Computed values

HfZr2TiS6O2 in C2 by DFT (PBEsol) => electron band mass 0.40 mₑ
Ge4S2SeTe in Pm, sheet, 1 layer by GLLB-SC (remark: doubtful) => electron band mass 0.21 mₑ
ScInN2 in R-3m by DFT (PBE) => electron band mass 0.71 mₑ
ZrGeHf4O12 in #23 by DFT (PBE) => electron band mass 0.65 mₑ
TlAgAl2F8 in #139 by DFT (PBE) => electron band mass 1.53 mₑ
Hf2SnGeO8 in #71 by DFT (PBE) => electron band mass 0.32 mₑ
HfZrGe2O8 in #3 by DFT (PBEsol) (remark: doubtful) => electron band mass 1.47 mₑ
NaLiTaNbO6 in #146 by AM05 => electron band mass 1.13 mₑ
GeSn2SiO8 in #47 by DFT-LDA => electron band mass 0.25 mₑ
ZrAsBr in #156 by PBE+D3(BJ) => electron band mass 0.81 mₑ
SnGe2O6 in #5 by r2SCAN meta-GGA => electron band mass 0.40 mₑ
NaLiCO3 in C2/m by DFT (PBE) => electron band mass 0.70 mₑ
MgZnAl4O8 in #216 by DFT (PBE) => electron band mass 0.37 mₑ
K2NaLiAu4S4 in #44 by DFT (PBE) (remark: doubtful) => electron band mass 1.55 mₑ
Sn3S2Se4 in #146, isolated sheet, 2 ML by r2SCAN meta-GGA => electron band mass 0.34 mₑ
ScGa3O6 in #148 by DFT (PBE) => electron band mass 0.35 mₑ
ScBi2AlO6 in #146 by DFT-LDA => electron band mass 0.56 mₑ
ScGaIn2O6 in #146 by DFT-LDA => electron band mass 0.30 mₑ
β-zirconium nitride chloride, isolated sheet, 1L nanosheet by r2SCAN meta-GGA => electron band mass 0.54 mₑ
ordered Ga0.8Al0.2As in #44 by r2SCAN meta-GGA => electron band mass 0.07 mₑ
Ga2AlP2As in #8 by DFT (PBEsol) (remark: doubtful) => electron band mass 0.36 mₑ
NaSbTeSe in #10 by r2SCAN meta-GGA => electron band mass 0.18 mₑ
Bi2SbAsS4I4 in #6 by GLLB-SC => electron band mass 0.40 mₑ
InGa2Al2Sb2As3 in #8 by AM05 (remark: doubtful: the gap is so narrow that the bands may be inverted) => electron band mass 0.03 mₑ